Simulation summary

With DFT-r2SCAN, we obtain for a neutral Si vacancy in β-Ca2SiO4 (P21/c) (Si-rich) a change in net magnetic moment of 0.0 μ_B. Calculations on a neutral O vacancy in MgMn2O4 (I41/amd) (O-rich) with r2SCAN+U yield a change in net magnetic moment of 0.0 μ_B. Calculations on a neutral Fe vacancy in Bi5Fe2O12 (C2/m) (Fe-rich) with r2SCAN+U (remark: Another defect let the crystal relax to a form that is 2 meV per atom lower, so the crystal is unstable at 0 K) yield a change in net magnetic moment of 4 μ_B. Calculations on a neutral oxygen vacancy in orthorhombic barium oxide BaO3 (Aea2) (4a position, fractional coordinates 0, 0, 0.47, oxygen-rich environment) with DFT-r2SCAN yield a change in net magnetic moment of 0.0 μ_B. With r2SCAN+U, we obtain for a neutral nickel vacancy in sarcopside-type nickel phosphate (2a position, fractional coordinates 0, 0, 0, nickel-rich environment) a change in net magnetic moment of -4 μ_B. With r2SCAN+U, we obtain for a neutral oxygen vacancy in cubic spinel cobalt ferrite (O-rich limit) a change in net magnetic moment of -2 μ_B. Calculations on a neutral vanadium vacancy in low-temperature trivanadium pentoxide (Wyckoff site 4g, x = 0.13, y = 0.49, z = 0.41, vanadium-rich environment) with r2SCAN+U yield a change in net magnetic moment of -5 μ_B. Calculations on a neutral oxygen vacancy in monoclinic SrNiP2O7 (P21/c) (lattice site 4e, (x, y, z) = (0.32, 0.12, 0.55), at the O-rich chemical potential) with r2SCAN+U yield a change in net magnetic moment of 0.0 μ_B. With r2SCAN+rVV10, we obtain for a neutral tellurium vacancy in trigonal Zn2TeSe (P3m1) (Te-rich limit) a change in net magnetic moment of 0.0 μ_B.